Computed values

Calculations on the reaction Ir(hfac)(CO)2* → Ir(CF3C(O)CC(CF3)O)(CO)2* + H* on Ir(111) precovered with 4.3 C2H5 per nm² (1.61 nm² cell, hfac: hexafluoroacetylacetonate) with harmonic transition-state theory on RPBE//rev-vdW-DF2 (remark: the barrier may be too high, as the path starts above the reactants' lowest state; may be too fast, as any rise to the separated fragments isn't counted; the reactant is unbound in this method, so this means little) yield a decadic logarithm of the forward rate coefficient in s⁻¹ at 200 °C of -9.6, a decadic logarithm of the forward rate coefficient in s⁻¹ at 300 °C of -5.7 and a decadic logarithm of the forward rate coefficient in s⁻¹ at 400 °C of -2.9.

Calculations on the gas-phase abstraction Pt(CH3)2(cod) + NH2 → Pt(CH2)(CH3)(cod) + NH3 (cod: 1,5-cyclooctadiene) with transition-state theory with Eckart tunneling on PW6B95-D3(BJ)//ωB97X-D3(BJ) (remark: not checked against measurements) yield a log10 k at 100 °C (high-pressure limit, k in cm³ molecule⁻¹ s⁻¹) of -14.6, a log10 k at 200 °C (high-pressure limit, k in cm³ molecule⁻¹ s⁻¹) of -14.4, a log10 k at 300 °C (high-pressure limit, k in cm³ molecule⁻¹ s⁻¹) of -14.2 and a log10 k at 400 °C (high-pressure limit, k in cm³ molecule⁻¹ s⁻¹) of -14.0.

Calculations on Ti substituting for Si at the coincidence interface of tetragonal WSi2(110) with Ti-terminated TiN(111) (Γ = 1/0.71 atoms/nm², 4:9 interface supercell, twisted by 0.2°, TiN lattice strained 1.2% and 0.4%) with PBEsol (remark: the same calculation in r2SCAN missed its lab check; an idealized interface, with no sites tried inside the TiN; the conductor would break within itself first) yield a solute-induced change in the work of separation per solute atom in the Rice-Wang model, solute on the WSi2 side after fracture (negative = embrittling) of -0.97 eV.

Calculations on the tetragonal polymorph of Hf0.5Zr0.5O2 (P42/nmc) with 9.38% of its cation sites taken by Ga and 9.38% by P (0 GPa, Hf13Zr13Ga3P3O64 quasirandom supercell, single configuration) with r2SCAN+rVV10 (remark: not checked against measurements; the tetragonal cell is distorted, and is tetragonal only on average) yield a mean optical dielectric constant of 4.64.

Calculations on the etch step *WCl2 + *Cl → WCl3(g) (the W is an adatom, and takes Cl from the terrace) on W(110) with 0.9×10¹⁴ Cl/cm² on its terrace (A = 1.13 nm² per surface cell) with rev-vdW-DF2//r2SCAN+rVV10 (remark: not checked against measurements; a higher saddle may lie on the way) yield a forward activation energy of 1.32 eV.

Calculations on a single Cu adatom on Al(111) under 3% of biaxial tension with RPBE (remark: the same calculation in r2SCAN+rVV10 missed its lab check on metal adatoms) yield an adatom adsorption energy, E_ads = E(slab+atom) − E(slab) − E(atom) of -2.527 eV.

Calculations on the band of the rock of CH3 bonded to Si (mixed with the antisymmetric Si-C stretch of CH3 bonded to Si; the 2nd highest in wavenumber of 3 such; one mode per cell) at the reacting site after the step SiMe3(NMe2) → SiMe3* + NMe2* on bare GaN(10-10) (1.0 nm² cell) with r2SCAN+rVV10 (remark: the product may have lower forms) yield a ν̃_harm of 779 cm-1 and a harmonic freq. (deuterated, H → D) of 633 cm-1.

Calculations on a vacancy of W next to interstitial H in 2H-WSe2 (space group P63/mmc) (2H polytype, at the measured lattice, charge -2, Cs but nearly C2v symmetry, local vibrational mode: the 3rd highest of 3, a bend or wag of H across its bonds to W and W) with RPBE yield a ν_harm of 776 cm-1.

Calculations on the (Si(In) + Ga(In)) complex in cubic indium oxide (charge +1, on the In site with 6 O at 2.13 to 2.23 Å, atom: Ga with 5 O at 1.91 to 2.18 Å, part of the defect) with PBEsol ΔSCF on r2SCAN geometries (remark: such values missed their lab check, which had only other elements) yield a Ga 2p core-level binding energy shift relative to substitutional Ga on the In site in charge state 0 of 0.27 eV.

Calculations on a C atom (bonded to 3 H and C; one of 12 alike) of intact adsorbed Hf(OtBu)4 on bare Cu(111) surface (areal coverage of 0.67 per square nanometer) with r2SCAN ΔSCF on r2SCAN+rVV10 geometries (remark: not checked against measurements; a charge-transfer final state, so the main line may lie higher) yield a core-level C 1s binding-energy shift (relative to C bonded to 3 H and C in gaseous Hf(OtBu)4, after adding the adsorbate-free surface's work function) of -0.43 eV and a final-state (screening) part of the C 1s shift (relative to C bonded to 3 H and C in gaseous Hf(OtBu)4, after adding the adsorbate-free surface's work function) of -1.56 eV.

With PBE0-D3(BJ)//ωB97X-D3(BJ), we obtain for the gas-phase protolysis RuCp2 + HBr → RuCpBr + CpH (remark: the same calculation in ωB97M-V missed its lab check on activation energies; the saddle lies below the separated products) an enthalpy of activation at 298 K (singlet pathway, from separated reactants) of 121.2 kJ mol⁻¹.

With PBEsol, we obtain for a superlattice of alternating (110) layers of perovskite BaTiO3 and BaZrO3 (3 and 1 cation planes in turn, stress-free, space group Pmm2, pseudocubic axes a ≤ b) (remark: not checked against measurements) a unit cell parameter a of 4.000 Å, a b-axis lattice constant of 4.000 Å, a lattice parameter c of 4.131 Å, a volume per f.u. of 66.11 Å^3 and a mean interoctahedral B–X–B bond angle of 174.3 deg.

With r2SCAN+rVV10, we obtain for the reaction SiCl4(g) → SiCl3* + Cl* (dissociative adsorption) at two neighbouring rebonded atoms at a step's foot (bare Si and bare Si) on otherwise H-passivated Si(001)-2×1 surface with rebonded SB steps (lateral cell area of 4.73 nm²) (remark: not checked against measurements) an E_ads before reaction (negative = bound) of -0.39 eV and an overall reaction energy, from the separated reactants to the product of -2.70 eV.

Calculations on a C atom (in a molecule with no bond to the surface; bonded to 2 H, N and C; one of 2 alike) of intact adsorbed tetramethylethylenediamine on α-cristobalite SiO2(101) slab with single (Q3) silanols at a coverage of 4.9 nm⁻² (areal coverage of 0.61 per square nanometer) with PBEsol ΔSCF on r2SCAN+rVV10 geometries (remark: its lab check passed, but had no case like this) yield an EB(C 1s) (adsorbate-free surface E_vac = 0, calibrated to one experimental line) of 292.01 eV.

Calculations on interstitial O near the interface of SiO2 on Si(001) subjected to 1.5% biaxial tensile strain (5.1 Å into amorphous SiO2 from interface 2, bonded to 1 O + 1 Si at charge 0 and to 2 Si at charge -2) with HSE06 (remark: one site in one model; the defect moves or rebonds away from this site; its depth differs with its charge; this method missed its lab check) yield an isotropic O-17 hyperfine coupling constant of the atom with the largest spin density, charge state -1 of -43.1 MHz.

With r2SCAN on r2SCAN+rVV10 geometries, we obtain for a surface F atom (bonded to Hf; 0.5 Å below the adsorbate-free surface's top heavy atom; one of 2 alike) beside intact adsorbed CoCp(CO)2 on fluorinated (-111) facet of m-HfO2 (θ_F = 18.3 nm⁻²) (areal coverage of 0.76 per square nanometer) (remark: the surface is metastable, as it has a lower form; a bond of the surface opens; less sure, as electrons probably drifted into a level that the hole pulls down) a Bader charge on core-ionised F, counting the hole's positive charge of 0.04 e.

Calculations on a freestanding 0.24 nm (110) film of Al1 Sc1 (space group Pm-3m, cubic) (1 monolayer) with r2SCAN (remark: the relaxation wasn't fully converged; magnetic here, unlike the bulk, perhaps spuriously) yield a DOS at EF of 1.14 states/(eV atom).

Calculations on the (Vac(N) + P(Si)) complex in beta-silicon nitride (space group P6_3/m, hexagonal) (N site with 3 Si ligands, mean bond length 1.74 Å, net spin moment 0 μB when the charge is +2 and 1 μB when it is +1) with r2SCAN (remark: one charge is never the lowest (negative U); one vibration describes it poorly; such barriers missed their lab check, and real ones can be far lower) yield a nonradiative electron capture barrier in the Marcus approximation, charge state +2 before capture of 1.04 eV, a classical h⁺ capture barrier (CCD curve crossing, q_initial = +1) of 0.07 eV and a Marcus hole-capture barrier, q = +1 of 0.00 eV.

Calculations on an O atom (bonded to 4 In at 2.16 to 2.23 Å) in amorphous In-Ga-O with In:Ga = 2:1 (no defects, quench #8) with LAK on r2SCAN geometries (remark: such values missed their lab check; a learned potential made the glass) yield an electric quadrupole coupling constant C_Q of the O-17 nucleus of -3.53 MHz.

Calculations on a surface Ti atom (bonded to 6 O; 1.5 Å below the adsorbate-free surface's top heavy atom) beside intact adsorbed SiCl4 on hydroxylated anatase TiO2(001), with 4.7 terminal OH per nm² (coverage 0.78 per nm²) with r2SCAN ΔSCF on r2SCAN+rVV10 geometries (remark: its lab check passed, but had no case like this; the real surface's full reconstruction is left out; less sure, as electrons probably drifted into a level that the hole pulls down; less sure for a transition metal in a compound) yield a titanium 2p3/2 core-electron binding energy shift (ΔCEBE) from the same level in the substrate of -0.15 eV and a final-state relaxation term in BE(Ti 2p3/2) − BE(substrate Ti 2p3/2) of 0.25 eV.

Calculations on a short-circuited TiN(111)/ZrO2(001)/TiN(111) capacitor with a polar Pca2_1 film and Ti-terminated electrodes (8 cation planes thick, rock-salt TiN strained to fit the film, abrupt single-domain model, polarization counted from cubic fluorite, with 1 O removed for each outermost cation at its top interface, polarized toward the top interface) with spin-polarized r2SCAN+rVV10 on geometries relaxed without spin (remark: not checked against measurements; the film became distorted at an interface; includes any change in the interface's reconstruction) yield a relative formation energy ΔEf (stoichiometric interface as zero, O2 reservoir at 0 K, uncorrected) of 5.53 eV per O removed.

With r2SCAN+rVV10, we obtain for a single Hf adatom at a close-packed step of Mo(110) (remark: this method missed its lab check on metal adatoms; the slab's magnetism may be an artefact) an adsorption energy at the step foot, relative to the free atom (negative = bound) of -7.275 eV.

Calculations on subsurface H_i beneath Si/Ti-terminated Ti5Si3(0001) (areal hydrogen concentration 2.1 nm⁻², lowest-energy configuration with the atom in the first 2.15 Å below the surface) with rev-vdW-DF2 yield a height h of H above the top atoms of the bare surface of -1.34 Å, a distance between H and the closest Ti atom of 2.17 Å and a Bader charge of the hydrogen atom of -0.69 e.

Calculations on gaseous AlCl2(NHtBu) (name: (tert-butylamido)dichloroaluminium) with G0W0@ωB97X-D3(BJ)//ωB97X-D3(BJ) yield a negative of the energy of occupied level 1 relative to vacuum, counted from the highest, degenerate levels grouped of 9.5 eV.